We ran r2SCAN meta-GGA on cubic Ca4P6N12S (#217) and found that its field gradient Vzz (Ca) is -0.73 ×10²¹ V/m², its field gradient's asymmetry (Ca) is 0.00, its quadrupole coupling size (Ca) is 0.722 MHz, its highest NQR line (Ca) is 0.155 MHz, its field gradient Vzz (P) is -1.11 ×10²¹ V/m² and its field gradient's asymmetry (P) is 0.00. We ran r2SCAN meta-GGA on tetragonal Ba2AuZn3In4 (#115) and found that its electrons per atom (filled shells, Ba 5p) is 6.0, its band centre from the Fermi level (filled shells, Ba 5p) is -13.65 eV, its electrons per atom (filled shells, Au 5d) is 9.7, its band centre from the Fermi level (filled shells, Au 5d) is -4.60 eV, its electrons per atom (filled shells, Zn 3d) is 10 and its band centre from the Fermi level (filled shells, Zn 3d) is -7.37 eV.